Calculated properties

We ran r²SCAN ΔSCF on r²SCAN+rVV10 geometries on θ-TaN(0001), with a full layer of NH in the places of the next N (remark: its lab check passed, but had no case like this; an idealized termination; its calibration, in a metal, may not carry over) and found that its Ta 4f7/2 XPS binding energy in the bulk interior, Fermi-level referenced and calibrated to a single measured line is 23.52 eV.